{"formula": "the third intermediate in the aqueous cleavage of the Si-N bond of Si(OSiH3)2(OH)-NHSiH3 (a cluster model of silicon oxynitride) by F⁻", "case": "3 further explicit waters, etchant at 1 mol/L, associative path; at this point: adduct", "xc": "B3LYP-D4/C-PCM", "Si–N distance to the leaving group [Å]": 2.079, "new Si–F bond length [Å]": 1.735, "angle between the newly bound group and the leaving group at the reaction center [°]": 172}